Computed values

Q: What does r²SCAN + spin-orbit coupling give for ZnHPO4·H2O (P-1)?
A: The VB spin splitting is 0.00 meV, the k-linear spin-splitting coefficient of the valence band is 0.00 eV Å, the energy separation of the spin-split conduction bands is 0.00 meV and the SOC-induced spin-splitting parameter α (conduction band) is 0.00 eV Å.

Task: estimate the r²SCAN + spin-orbit coupling result for ordered RbCaAs0.5P0.5 (P4mm).
Answer: VB spin splitting 0.00 meV and energy separation of the spin-split conduction bands 0.00 meV

Q: What does r²SCAN + spin-orbit coupling give for RbBeAsO4 (Pna21)?
A: The VB spin splitting is 0.00 meV and the energy separation of the spin-split conduction bands is 0.00 meV.

Q: What does r²SCAN + spin-orbit coupling give for Sr2GeO4 (I4/mmm)?
A: The VB spin splitting is 0.00 meV, the k-linear spin-splitting coefficient of the valence band is 0.00 eV Å, the energy separation of the spin-split conduction bands is 0.00 meV and the SOC-induced spin-splitting parameter α (conduction band) is 0.00 eV Å.

Q: What does r²SCAN + spin-orbit coupling give for BaAl2Ge2O8 feldspar?
A: The VB spin splitting is 0.00 meV, the k-linear spin-splitting coefficient of the valence band is 0.00 eV Å, the energy separation of the spin-split conduction bands is 0.00 meV and the SOC-induced spin-splitting parameter α (conduction band) is 0.00 eV Å.

Q: What does r²SCAN + spin-orbit coupling give for CsRb4CuSb2 (R-3m)?
A: The VB spin splitting is 0.00 meV, the k-linear spin-splitting coefficient of the valence band is 0.00 eV Å, the energy separation of the spin-split conduction bands is 0.00 meV and the SOC-induced spin-splitting parameter α (conduction band) is 0.00 eV Å.

Q: What does r²SCAN + spin-orbit coupling give for AgScTe2 (R3m)?
A: The VB spin splitting is 0.00 meV, the k-linear spin-splitting coefficient of the valence band is 0.07 eV Å, the energy separation of the spin-split conduction bands is 0.00 meV and the SOC-induced spin-splitting parameter α (conduction band) is 0.14 eV Å.

Q: What does r²SCAN + spin-orbit coupling give for K3TaO4 (I-42m)?
A: The VB spin splitting is 0.00 meV and the energy separation of the spin-split conduction bands is 0.00 meV.

Task: estimate the r²SCAN + spin-orbit coupling result for KGaSn2F8 (P-1).
Answer: VB spin splitting 0.00 meV, k-linear spin-splitting coefficient of the valence band 0.00 eV Å, energy separation of the spin-split conduction bands 0.00 meV and SOC-induced spin-splitting parameter α (conduction band) 0.00 eV Å

Q: What does r²SCAN + spin-orbit coupling give for CaPt3O6 (Cmmm)?
A: The VB spin splitting is 0.00 meV, the k-linear spin-splitting coefficient of the valence band is 0.00 eV Å, the energy separation of the spin-split conduction bands is 0.00 meV and the SOC-induced spin-splitting parameter α (conduction band) is 0.00 eV Å.

Task: estimate the r²SCAN + spin-orbit coupling result for Cs3Na2CeBr9 (P-3m1).
Answer: VB spin splitting 0.00 meV, k-linear spin-splitting coefficient of the valence band 0.00 eV Å, energy separation of the spin-split conduction bands 0.00 meV and SOC-induced spin-splitting parameter α (conduction band) 0.00 eV Å

Task: estimate the r²SCAN + spin-orbit coupling result for Mg3InGaO6 (R3m).
Answer: VB spin splitting 0.00 meV and energy separation of the spin-split conduction bands 0.00 meV

Task: estimate the r²SCAN + spin-orbit coupling result for Sr3Sc2MoO9 (C2/m).
Answer: VB spin splitting 0.00 meV, k-linear spin-splitting coefficient of the valence band 0.00 eV Å, energy separation of the spin-split conduction bands 0.00 meV and SOC-induced spin-splitting parameter α (conduction band) 0.00 eV Å

Q: What does r²SCAN + spin-orbit coupling give for C18H20N2 (P21/c)?
A: The VB spin splitting is 0.00 meV, the k-linear spin-splitting coefficient of the valence band is 0.00 eV Å, the energy separation of the spin-split conduction bands is 0.00 meV and the SOC-induced spin-splitting parameter α (conduction band) is 0.00 eV Å.

Q: What does r²SCAN + spin-orbit coupling give for LiCuCO3 (Ibca)?
A: The VB spin splitting is 0.00 meV, the k-linear spin-splitting coefficient of the valence band is 0.00 eV Å, the energy separation of the spin-split conduction bands is 0.00 meV and the SOC-induced spin-splitting parameter α (conduction band) is 0.00 eV Å.

Task: estimate the r²SCAN + spin-orbit coupling result for Ca2P2Se6 (R-3).
Answer: VB spin splitting 0.00 meV, k-linear spin-splitting coefficient of the valence band 0.00 eV Å, energy separation of the spin-split conduction bands 0.00 meV and SOC-induced spin-splitting parameter α (conduction band) 0.00 eV Å